Calculated properties

(0 0 1)-oriented Ru2Sb2TeS surface (#4), 18.0 Å thick film by DFT-PBEsol → work function 4.10 eV